DFT results

Q: What does r²SCAN give for an O atom (bonded to 3 In and 1 Zn; 3.88 Å from the defect) at interstitial H (charge -1; as a hydroxyl; nearest metals Zn at 2.4 Å, Zn at 2.9 Å, In at 2.9 Å, Zn at 2.9 Å and In at 3.0 Å) in amorphous In-Zn mixed oxide with a molar In-to-Zn ratio of 1:3 (remark: not checked against measurements; a learned potential made the glass; it may ionize in a larger cell; metals trap two of the electrons, and in HSE06 such forms are almost never as stable as charge +1; includes a lasting rearrangement of the glass; without the cell's charged background, about 0.2 eV higher per unit of positive charge; with the core hole its sign may differ)?
A: The O 1s XPS binding energy shift (initial-state approximation) referenced to the mean of all O sites in the defect-free film is 0.09 eV and the initial-state O 1s core-level binding energy shift relative to the same atom in the defect-free structure is 0.01 eV.

Q: What does DD-PBE0 give for O interstitial defect in a low-density amorphous InGaZnO4 network (5.24 g cm⁻³) (remark: a learned potential made the glass; not checked against measurements; it may sooner change its charge at most sites; a lower hop is often missed)?
A: The standard deviation over sites of the lowest single-hop barrier (charge 0, the O-O bond passes to another pair of O) is 0.29 eV.